Simulation summary

We ran r2SCAN (VASP) on interstitial He atom at a coherent twin interface on the (111) plane of GaP (F-43m) (rotation twin, 0 charge state, zero of energy at the guest's most stable bulk position) (remark: not checked against measurements) and found that its site energy E_site for a position adjacent to 3 Ga and 3 P, offset 0.1 Å from the middle of the fault toward the anion-polar face is -0.226 eV, its site energy at 3.6 Å from the fault center toward the anion face, next to 4 Ga is 0.001 eV, its relative defect energy ΔE at a site neighbouring 4 P, 6.7 Å from the fault mid-plane on the cation-face side is 0.193 eV and its site energy at 9.1 Å from the fault center toward the anion face, next to 4 P is 0.193 eV.